RbK4AgSb2 (space group R-3m) by vdW-DF3-opt1 => mean atomic volume 36.1 A^3/atom